Calculated properties

bixbyite In2O3 in Ia-3, pair made of a Ti-on-In substitution and a C-on-O substitution, charge +2, spin 1/2, on the In site with 6 O at a mean 2.19 Å, about C1 symmetry, nucleus: In with 5 O at 2.16 to 2.20 Å and 1 C at 2.40 Å, 2.4 Å from the atom with the most spin by HSE (remark: the isotropic part lacks core polarization) -> isotropic part of the ¹¹⁵In hyperfine interaction 386 MHz, anisotropic ¹¹⁵In hyperfine interaction constant b (A∥ = a + 2b) 26.2 MHz